Simulation summary

We ran DFT (r2SCAN) on a (112̄0) slab of rhombohedral Ga₄CdAs₄S [R3m, no. 160] (8.0 Å thick layer) and found that its surface energy σ is 0.64 J/m^2.
When a (0 0 1) slab of B20 MnSi (6.7 Å thick layer) is calculated with DFT-PBEsol, the surface energy σ is 2.45 J/m^2.
When the (010) surface of Ti2SiGe [C2/m] (7.3 Å film) is calculated with DFT-PBEsol, the surface energy σ is 1.76 J/m^2.
We ran PET-OMat-S (machine-learned potential) on a (112̄0) slab of hexagonal ordered Ta₀.₅Nb₀.₅N [P6̄m2, no. 187] (7.4 Å thick layer) and found that its surface energy σ is 2.69 J/m^2.